Computed values

BaMgMnS3 (space group Cmcm)
functional: r²SCAN
total magnetic moment per atom: 0.00 Bohr magnetons per atom

Sc$_6$VTe$_2$ (space group P$\bar{6}$2m, #189)
functional: r²SCAN
total magnetic moment per atom: 0.00 Bohr magnetons per atom

CeYAs$_2$ (space group R$\bar{3}$m, #166)
functional: r2SCAN+rVV10
total magnetic moment per atom: 0.22 Bohr magnetons per atom

LaNiPd (space group P$\bar{6}$m2, #187)
functional: r²SCAN
total magnetic moment per atom: 0.00 Bohr magnetons per atom